| Formula | Case | Method | Remark | Indium-115 quadrupolar coupling C_Q [MHz] |
|---|---|---|---|---|
| InGaZnO4 in the amorphous phase | In atom (bonded to 5 O; to 6 O without the defect; 2.54 Å from the defect) at an O vacancy (charge +2; the missing O was bonded to 3 In and 1 Ga; nearest metals In at 2.1 Å, Ga at 2.3 Å, In at 2.5 Å, In at 3.0 Å and Ga at 3.3 Å) | HSE06 on r²SCAN geometries | such values missed their lab check, which had only other elements; a learned potential made the glass; includes a lasting rearrangement of the glass | -216 |